{"formula": "Sr2SnZrO6", "sg": "Amm2", "case": "P = 4 GPa", "xc": "PBE", "remark": "doubtful", "hole mass (harmonic mean over directions) [m_e]": 1.341}